First-principles data

1. Ba3O2Cl2 [Pnma, no. 62]: r²SCAN+rVV10 total magnetic moment per atom 0.00 μ_B/atom